DFT results

When a missing Sn atom (v<sub>Sn</sub>) in ordered Mg<sub>0.5</sub>Hg<sub>0.5</sub>SnP<sub>2</sub> [I-4, tetragonal] (site 2d at 0 0.5 0.75) is calculated with r²SCAN+rVV10 with HSE06 band edges, the E(+2/+1) - E<sub>VBM</sub> is 0.26 eV, the E<sub>CBM</sub> - E(+2/+1) is 1.09 eV, the E(+1/0) - E<sub>VBM</sub> is 0.31 eV and the E<sub>CBM</sub> - E(+1/0) is 1.04 eV. We ran HSE06 on the (001) surface of ZnGeAsP [Cc] (ending in half a plane of AsP over ZnGe, from the bulk band edges) and found that its conduction band minimum below the vacuum level is 3.90 eV. We ran HSE06 on the (101) face of magnesium beryllium tin phosphide MgBeSn<sub>2</sub>P<sub>4</sub> [I-4, tetragonal] (a half layer of Mg termination above P, from the bulk band edges) and found that its conduction band minimum below the vacuum level is 3.28 eV. When a substitutional C impurity at the P site (C<sub>P</sub>) in ordered BeGeAs<sub>0.5</sub>P<sub>1.5</sub> [C2, monoclinic] (site 2b at 0 0.78 0.5, in the growth that favours it most) is calculated with r²SCAN with HSE06 band edges, the E<sub>f</sub>(q = 0, E<sub>F</sub> = E<sub>VBM</sub>) is 2.48 eV and the E<sub>f</sub>(q = -1, E<sub>F</sub> = E<sub>VBM</sub>) is 2.52 eV.